Calculated properties

* adsorbate-free Ag(111) surface, ordered monolayer of the alcohol C10H5F17O (R-OH → RO* + ½ H2, R = 1H,1H,2H,2H-perfluorodecyl), 2.78 molecules/nm², 1 per cell: rev-vdW-DF2 (remark: this kind of calculation missed its lab check; such tilts were far too large) angle between the chain axis and the surface normal 49 degrees
* TiC in Fm-3m, N hopping between interstitial positions, stable site: N on an C site with the C kicked out, topmost saddle of the 3D hopping network, N next to 1 C: r2SCAN meta-GGA d_min(N-C) 1.37 Å, distance from N to the nearest ideal C lattice site 1.47 Å, N jump distance 1.53 Å
* (100) germanium with a 2×1 dimer reconstruction and every dimer atom singly Br-terminated, etch step (*Ge)2(*GeBr)GeBr + MeOH(g) → (*Ge)2(*GeBr)Ge(OCH3) + HBr(g) (MeOH replacing Br), 1.28 nm² surface cell: HSE06-D3(BJ)//r2SCAN+rVV10 with a CCSD(T) cluster correction (remark: not checked against measurements) binding energy of the reactant to the surface (negative if bound) -0.21 eV, energy of the separated products relative to the separated reactants 0.67 eV, reaction energy from separated reactants to adsorbed products 0.41 eV, E_des of the gaseous product 0.26 eV
* polar orthorhombic (Pca21) HfO2 with Gd on 6.25% of the cation sites and compensating vacancies on 1.56% of the O sites, clamped to the polar phase's (001) plane at 0% biaxial strain, in its own lowest orientation, one quasi-random Hf30Gd2O63 cell: HSE06 on r2SCAN+rVV10 geometries (remark: not checked against measurements; 4f levels left out) calculated bandgap (counting any defect levels) 4.91 eV
* Ti2AlN in P6_3/mmc, vacancy-mediated Au diffusion, occupying the Al lattice site, associated with a missing Al atom: RPBE on r2SCAN geometries (remark: not checked against measurements) solute–vacancy binding energy (positive = attractive) 0.05 eV
* Ga3AlP4 in P-43m, interstitial B, alloy with ordered site occupancies: DD-RSH-CAM (remark: a lower state may be missing; a charge may not be stable; this method missed its lab check on levels) zero-phonon line for hole capture in charge state 0 1.65 eV, relaxation energy for hole capture in charge state 0 0.12 eV, vertical emission energy for radiative hole capture by the 0 state 1.53 eV, emission linewidth at 300 K for hole capture by the 0 charge state 0.19 eV
* bixbyite-phase In2O3(111) after hydroxylation, with 3.4 OH/nm² in bridging positions, surface In atom (bonded to 5 O, and to O of the adsorbate; 1.4 Å below the adsorbate-free surface's top heavy atom; one of 2 alike) beside reacted HCOOH (split into CHO2 (on In) and H (on O)), surface coverage 0.56 nm⁻²: PBEsol ΔSCF on r2SCAN+rVV10 geometries (remark: its calibration, in a metal, may not carry over; other products may be lower) E_B(In 3d5/2) (adsorbate-free surface E_vac = 0, calibrated to one experimental line) 448.45 eV
* initially bare InP(110), after adsorbing 12.2 O per nm², removal of one surface atom as InO(g), 1.47 nm² cell: HSE06//r2SCAN+rVV10 (remark: not checked against measurements; a rebuilt layer, which a real surface needn't reach; an upper bound) energy cost of removal at the easiest site found, with any ligands abstracted from the surface 5.03 eV
* Nb2N in P-31m, bound O–vacancy pair, with the vacancy on the N site,, most favorable of the nonequivalent N sites, O in 6-fold Nb coordination, counting the cost of creating the vacancy, chemical potentials of O from gaseous O2 and of N from its elemental phase: r2SCAN+rVV10 on rescaled r2SCAN geometries (remark: not checked against measurements) solution energy without ZPE correction -0.73 eV, solution energy including r2SCAN zero-point energy -0.70 eV
* Mo(N(CH3)2)4* → Mo(CH3NCH2)(N(CH3)2)3* + H* on Mo(110) with 9.1 NH nm⁻² preadsorbed, surface cell area 1.75 nm²: harmonic transition-state theory on optB88-vdW//rev-vdW-DF2 (remark: the same calculation in rev-vdW-DF2 missed its lab check on clean surfaces' barriers; the layer rearranges into a higher form than its reference, and a lower one may exist; the layer has a lower arrangement that the search missed; may be too fast, as any rise to the separated fragments isn't counted) log10 of the rate constant of the forward reaction in s⁻¹ at 200 °C 7.9, log10 of the rate constant of the forward reaction in s⁻¹ at 300 °C 8.7, log10 of the rate constant of the forward reaction in s⁻¹ at 400 °C 9.3
* AlN(0001), with OH on three in four of the top Al atoms and H2O on the rest, Cl atom (no bond to the surface; accepting 3 H bonds from O) of reacted HCl (split into Cl (with no bond to the surface) and H (on O)), coverage 1.00 per nm²: r2SCAN ΔSCF on r2SCAN+rVV10 geometries (remark: not checked against measurements; the slab has an unscreened polarization field; the surface is metastable, as it has a lower form; other products may be lower) ΔBE(Cl 2p3/2) vs. Cl bonded to H in HCl(g) -4.77 eV, ΔBE_initial(Cl 2p3/2) vs. Cl bonded to H in HCl(g) -2.50 eV, Cl 2p3/2 core-level shift minus its initial-state part, relative to Cl bonded to H in gas-phase HCl -2.27 eV
* homogeneous gas-phase protolytic reaction between Al(CH3)(NH2)2 and NH3 producing Al(NH2)3 and CH4: transition-state theory with Eckart tunneling on ωB97M-V//ωB97X-D3(BJ) (remark: this method missed its lab check on rates) high-pressure-limit log₁₀(reaction efficiency per collision) at 100 °C -11.0, high-pressure-limit log₁₀(reaction efficiency per collision) at 200 °C -9.7, high-pressure-limit log₁₀(reaction efficiency per collision) at 300 °C -8.7, high-pressure-limit log₁₀(reaction efficiency per collision) at 400 °C -8.0